Q: What does DFT (PBEsol) give for trigonal ordered In0.5Ga0.5P (space group P3m1)?
A: The formation enthalpy is -0.26 eV atom⁻¹.

Task: estimate the rVV10 result for monoclinic MoSe6Sn2 (space group C2/m) (remark: not the ground state).
Answer: formation enthalpy -0.28 eV atom⁻¹

Task: estimate the r2SCAN+D3(BJ)-ATM result for TiSn2S3Se3 (space group P3m1).
Answer: formation enthalpy -0.79 eV atom⁻¹

Task: estimate the SevenNet-0 (machine-learned potential) result for tetragonal CoPtSi2W8 (space group P422).
Answer: formation enthalpy -0.13 eV atom⁻¹

Q: What does DFT-LDA give for tetragonal ordered NiS0.5Se0.5 (space group P4mm)?
A: The formation enthalpy is -0.34 eV atom⁻¹.

Task: estimate the DFT (PBEsol) result for tetragonal ordered PbZr0.5Ti0.5O3 (space group P4mm).
Answer: formation enthalpy -2.48 eV atom⁻¹

Task: estimate the PET-OMat-S (machine-learned potential) result for RbMgNdHg (space group F-43m) (remark: not the ground state).
Answer: formation enthalpy 0.12 eV atom⁻¹

Task: estimate the DFT-LDA result for Al5P2As2Sb (space group I-4m2).
Answer: formation enthalpy -0.42 eV atom⁻¹

Q: What does r2SCAN+rVV10 give for trigonal B2C2HgLi (space group P-3m1) (remark: doubtful: it includes the strain energy of another functional's geometry)?
A: The formation enthalpy is -0.04 eV atom⁻¹.

Q: What does BLYP give for rhombohedral AlLa2O6Sc (space group R-3) (remark: doubtful: it includes the strain energy of another functional's geometry)?
A: The formation enthalpy is -3.58 eV atom⁻¹.

Task: estimate the DFT (PBE) result for rhombohedral ordered FeGe0.25Si0.75 (space group R3) (remark: doubtful: it includes the strain energy of another functional's geometry).
Answer: formation enthalpy -0.35 eV atom⁻¹

Task: estimate the optB88-vdW result for orthorhombic Au2Br3Cs (space group Cmcm) (remark: doubtful: it includes the strain energy of another functional's geometry).
Answer: formation enthalpy -0.79 eV atom⁻¹

Q: What does PBE+U give for orthorhombic NaO4TiV (space group Pnma)?
A: The formation enthalpy is -2.86 eV atom⁻¹.

Q: What does r2SCAN meta-GGA give for orthorhombic HgO2Sr (space group Pnma)?
A: The formation enthalpy is -1.70 eV atom⁻¹.

Q: What does r2SCAN meta-GGA give for orthorhombic NbO8TiV2 (space group Cmmm) (remark: doubtful: it includes the strain energy of another functional's geometry)?
A: The formation enthalpy is -2.92 eV atom⁻¹.

Q: What does DFT (PBE) give for hexagonal C6Co4Lu5Ni15 (space group P6/mmm)?
A: The formation enthalpy is -0.14 eV atom⁻¹.